Within r²SCAN, Mn2ZnGa2 [C2/m] is found to have a states at the Fermi level of 0.44 per eV per atom.
Within r2SCAN+rVV10, MnGeTe4 [P2/m, No. 10] is found to have a magnetisation of 0.20 T and a spin polarisation at Fermi level of 30 %.